Calculated properties

crystal & symmetry & theory & remark & highest Γ-point phonon frequency [cm⁻¹] \\
\hline
AuGaSe2 & I-42d & DFT-r2SCAN & without LO-TO splitting & 236 \\